DFT results

With r²SCAN+U, we obtain for YFeF6 (Fm-3m) an electrons per atom (filled shells, Y 4d) of 0.9, a band centre from the valence band top (filled shells, Y 4d) of -2.13 eV, an electrons per atom (filled shells, Fe 3d) of 5.5, a band centre from the valence band top (filled shells, Fe 3d) of -4.63 eV, an electrons per atom (filled shells, F 2p) of 5.6 and a band centre from the valence band top (filled shells, F 2p) of -1.62 eV.
With r²SCAN+U, we obtain for Cs$_{2}$KNiF$_{6}$ (I4/mmm, tetragonal) an electrons per atom (filled shells, Cs 5p) of 5.9, a band centre from the valence band top (filled shells, Cs 5p) of -5.64 eV, an electrons per atom (filled shells, K 3p) of 6.0, a band centre from the valence band top (filled shells, K 3p) of -10.95 eV, an electrons per atom (filled shells, Ni 3d) of 7.9 and a band centre from the valence band top (filled shells, Ni 3d) of -3.18 eV.
With DFT-r2SCAN, we obtain for Re$_{3}$S$_{4}$Cl (P2$_{1}$/c, monoclinic) an electrons per atom (filled shells, Re 5d) of 5.5, a band centre from the valence band top (filled shells, Re 5d) of -3.06 eV, an electrons per atom (filled shells, S 3p) of 4.4, a band centre from the valence band top (filled shells, S 3p) of -3.02 eV, an electrons per atom (filled shells, Cl 3p) of 5.4 and a band centre from the valence band top (filled shells, Cl 3p) of -3.43 eV.
With DFT-r2SCAN, we obtain for Mg2AgGa3 (Pmm2) an electrons per atom (filled shells, Ag 4d) of 9.8, a band centre from the Fermi level (filled shells, Ag 4d) of -5.74 eV, an electrons per atom (filled shells, Ga 4s) of 1.3, a band centre from the Fermi level (filled shells, Ga 4s) of -6.51 eV, an electrons per atom (filled shells, Ga 4p) of 2.7 and a band centre from the Fermi level (filled shells, Ga 4p) of -3.54 eV.
Calculations on LaAuZn$_{3}$ (Cmcm, orthorhombic) with DFT-r2SCAN yield an electrons per atom (filled shells, La 5d) of 2.6, a band centre from the Fermi level (filled shells, La 5d) of -2.09 eV, an electrons per atom (filled shells, La 4f) of 0.2, a band centre from the Fermi level (filled shells, La 4f) of -1.58 eV, an electrons per atom (filled shells, Au 5d) of 9.7 and a band centre from the Fermi level (filled shells, Au 5d) of -4.83 eV.
Calculations on CoIn$_{2}$Sn (Cmcm, orthorhombic) with DFT-r2SCAN yield an electrons per atom (filled shells, Sn 5s) of 1.4, a band centre from the Fermi level (filled shells, Sn 5s) of -7.39 eV, an electrons per atom (filled shells, Sn 5p) of 2.5 and a band centre from the Fermi level (filled shells, Sn 5p) of -3.42 eV.
Calculations on CH$_{7}$CuN$_{9}$ (C2/c, monoclinic) with r²SCAN+rVV10 yield an electrons per atom (filled shells, H 1s) of 0.5 and a band centre from the valence band top (filled shells, H 1s) of -7.77 eV.
With r²SCAN+rVV10, we obtain for TlBiHgTe3 (Cmcm) an electrons per atom (filled shells, Hg 5d) of 9.9, a band centre from the valence band top (filled shells, Hg 5d) of -6.86 eV, an electrons per atom (filled shells, Te 5s) of 1.9, a band centre from the valence band top (filled shells, Te 5s) of -10.54 eV, an electrons per atom (filled shells, Te 5p) of 4.5 and a band centre from the valence band top (filled shells, Te 5p) of -1.89 eV.
Calculations on Sn$_{2}$AsTe (R-3m, rhombohedral) with r²SCAN+rVV10 yield an electrons per atom (filled shells, Sn 5s) of 1.7, a band centre from the Fermi level (filled shells, Sn 5s) of -6.44 eV, an electrons per atom (filled shells, Sn 5p) of 2.1, an electrons per atom (filled shells, As 4s) of 1.7, a band centre from the Fermi level (filled shells, As 4s) of -10.79 eV and an electrons per atom (filled shells, As 4p) of 3.6.
With DFT-r2SCAN, we obtain for Fe2Rh (Cmcm) an electrons per atom (filled shells, Fe 3d) of 6.6, a band centre from the Fermi level (filled shells, Fe 3d) of -3.14 eV, an electrons per atom (filled shells, Rh 4d) of 8.4 and a band centre from the Fermi level (filled shells, Rh 4d) of -3.17 eV.
With DFT-r2SCAN, we obtain for MnPd$_{6}$Cu$_{5}$ (Cmmm, orthorhombic) an electrons per atom (filled shells, Mn 3d) of 5.4, a band centre from the Fermi level (filled shells, Mn 3d) of -2.92 eV, an electrons per atom (filled shells, Pd 4d) of 9.5, a band centre from the Fermi level (filled shells, Pd 4d) of -2.65 eV, an electrons per atom (filled shells, Cu 3d) of 9.8 and a band centre from the Fermi level (filled shells, Cu 3d) of -2.04 eV.
With r²SCAN+rVV10, we obtain for AgHgSBr (Pmma, orthorhombic) an electrons per atom (filled shells, Br 4p) of 5.7 and a band centre from the valence band top (filled shells, Br 4p) of -1.98 eV.